Calculations on the transition state of the gas-phase silylation MoO2(acac)2 + SiH2Cl2 → MoO2(SiHCl2)(acac) + Hacac (singlet path; Hacac: acetylacetone (enol), acac: acetylacetonate) with ωB97X-D3(BJ) yield a H-O distance (forming bond) of 1.02 Å and a H-O Mayer bond order (forming bond) of 0.78. Calculations on *NH3 → *NH2 + *H on PF3*-precovered Ru(0001), 2.9 PF3* nm⁻² (simulation cell of 1.02 nm² in the surface plane) with optB88-vdW//rev-vdW-DF2 (remark: the same calculation in rev-vdW-DF2 missed its lab check on clean surfaces' barriers) yield an activation barrier from the adsorbed reactant of 1.32 eV, a reverse activation barrier from the separately adsorbed products of 1.30 eV and an energy of the transition state less that on the clean surface, both relative to the gas of -0.16 eV. Calculations on a vanadium interstitial in zinc-blende SiGe (an ordered alloy, charge 0, spin 1/2, about C3v symmetry, nucleus: Si with 4 Ge at 2.39 to 2.48 Å and 1 V at 2.43 Å, 2.43 Å from the atom with the most spin, mean of 3 alike) with r2SCAN on HSE06 geometries (remark: the ground state is unsure; the isotropic part lacks core polarization) yield an isotropic ²⁹Si hyperfine coupling a of 52.5 MHz and an axial ²⁹Si hyperfine coupling b (A∥ = a + 2b) of 1.34 MHz. Calculations on W on Al's site in MgAl2O4 spinel (space group Fd-3m) (with the pure elements as reservoirs) with rev-vdW-DF2 with HSE06 band edges (remark: not checked against measurements) yield a formation energy with Fermi level in mid gap of 5.75 eV and a most stable charge with Fermi level in mid gap of 1 e. Calculations on the transition state for the protolysis reaction Al(CH3)2Cl + (CH3)3CNH2 → Al((CH3)3CNH)(CH3)Cl + CH4 in the gas phase (S = 0 pathway) with ωB97X-D3(BJ) yield a Al-C distance (breaking bond) of 2.15 Å, a Al-C Mayer bond order (breaking bond) of 0.61, a H-N distance (breaking bond) of 1.37 Å, a H-N Mayer bond order (breaking bond) of 0.34, a Al-N distance (forming bond) of 1.89 Å and a Al-N Mayer bond order (forming bond) of 0.75. With G₀W₀@r2SCAN + r2SCAN relaxation energies, we obtain for an Ar_i center in cubic boron nitride (BN) (space group F-43m, No. 216) (remark: the carriers may be the host's own; a lower state may be missing; an unsure finite-size correction; the host's gap may be too narrow; not converged with the cell's size; not checked against measurements) a transition level above valence band (+2/+1) of 2.99 eV. With r2SCAN meta-GGA, we obtain for the Li_i–C_O complex in monoclinic hafnium(IV) oxide (space group P21/c, No. 14) (charge -1, on the O site with 4 Hf at 2.14 to 2.25 Å, atom: Li with 4 O at 1.84 to 2.13 Å, 1 C at 2.13 Å and 3 Hf at 2.40 to 2.83 Å, part of the defect) a Bader charge of Li (ground state) of 0.81 e. With HSE06-D3(BJ)//r2SCAN+rVV10, we obtain for the reaction Ga(CH3)3(g) + H* → Ga(CH3)2* + CH4(g) (exchange with a surface group; the molecule's C atom bonds to the surface group's H atom, and the rest of the molecule stays on the surface) at a surface In atom on H-covered InN(0001) (H on three top atoms in four, 1.30 nm² cell) (remark: not checked against measurements; the barrier may be largely the molecule's release from another site) an activation barrier (from the adsorbed state) of 1.27 eV, a transition-state energy (relative to the separated reactants) of 0.11 eV and a reverse barrier (from the adsorbed products) of 1.94 eV.